First-principles data

Calculations on an O atom (of a hydroxyl; neighbours In at 2.23 Å (which has 5 O), In at 2.26 Å (6 O), In at 2.31 Å (5 O); H at 0.995 Å; 1.0 Å from the defect) at interstitial H (charge +1; as a hydroxyl; nearest metals In at 2.6 Å, In at 2.6 Å, In at 2.7 Å, Ga at 2.8 Å and In at 3.0 Å) in a-In–Ga–Zn–O with cation ratio In:Ga:Zn = 4:2:3 with HSE06 on r2SCAN geometries (remark: such values missed their lab check; a learned potential made the glass) yield a C_Q(¹⁷O) of -4.40 MHz and a η_Q of 0.36. With r²SCAN, we obtain for As on O's site in monoclinic HfO2 (P21/c) (on the O site with 4 Hf neighbours at a mean 2.20 Å, net spin 0 μB at charge +5 and 1 μB at charge +4, in a metastable form at charge +5) (remark: it has rearranged away from the named sites; one charge is never the lowest (negative U); an unsure charge correction; this method missed its lab check) a (5+/4+) transition level above the valence band of 0.71 eV and a (5+/4+) transition level below the conduction band of 3.87 eV. Calculations on dissociation of adsorbed SiHI into SiH* and I* on Si-terminated C54 TiSi₂(111) with rev-vdW-DF2 (remark: this method missed its lab check) yield an E_TS − E_IS, with the adsorbed reactant as initial state of 0.41 eV. With PBE0-D3(BJ)//ωB97X-D3(BJ), we obtain for the gas-phase ion-pair formation e⁻ + SnMe2Br2 → SnMeBr2⁻ + CH3⁺ + e⁻ (remark: not checked against measurements) a 0 K thermochemical threshold energy of 9.67 eV. With LAK on r2SCAN geometries, we obtain for an In atom (with a share of the trapped electrons; neighbours O at 2.09, 2.24, 2.30, 2.35 and 2.61 Å; nearest metal In at 2.83 Å; 2.66 Å from the defect) at interstitial H (charge -1; as a hydroxyl; nearest metals In at 2.4 Å, In at 2.7 Å, In at 2.7 Å, In at 2.7 Å and In at 2.8 Å) in amorphous indium-zinc oxide (5:1 In:Zn) (remark: such values missed their lab check, which had only other elements; a learned potential made the glass; it may ionize in a larger cell; metals trap two of the electrons, and in HSE06 such forms are almost never as stable as charge +1) a ¹¹⁵In quadrupolar coupling constant C_Q of -326 MHz and a η_Q of 0.60. Calculations on adsorbed ClF₃ on hydroxylated anatase-TiO₂(001), 4.7 terminal OH/nm² (undissociated, 0.78 molecules/nm²) with r2SCAN+rVV10 (remark: partly dissociated, with a bond stretched by over 18%; the real surface's reconstruction is left out) yield a net charge of the adsorbed species by Bader partitioning of -0.46 e and a vacuum level shift ΔE_vac due to adsorption of 0.13 eV. Calculations on polar orthorhombic (Pca21) HfO₂ with Sr on 6.25% of the cation sites and compensating vacancies on 3.12% of the O sites, with the dopants filling adjacent cation planes in turn, normal to the polar phase's b axis (stress: 0, cell: Hf₃₀Sr₂O₆₂, polarization switching: homogeneous, path: via tetragonal) with r2SCAN+rVV10 (remark: this method missed its lab check; the tetragonal structure is no minimum here, so the path may pass by others; real films switch at far lower fields) yield an E_c,int from the path's maximum slope, forward direction of 18.4 MV/cm and a homogeneous-switching coercive field from the path's steepest slope, backward of 10.9 MV/cm. With r²SCAN, we obtain for an O atom (bonded to 3 Ga; 3.75 Å from the defect) at an O vacancy holding two H (charge 0; as two H on metals; the missing O was bonded to 3 Ga; nearest metals Ga at 1.6 Å, Ga at 1.8 Å, Ga at 2.7 Å, Ga at 2.8 Å and Ga at 3.4 Å) in non-crystalline Ga₂O₃ (remark: not checked against measurements; a learned potential made the glass; with the core hole its sign may differ) an initial-state O 1s core-level binding energy shift relative to the O average in the defect-free film of 0.04 eV and a ΔE_B(O 1s, initial state) with respect to the same site in the defect-free cell of -0.16 eV.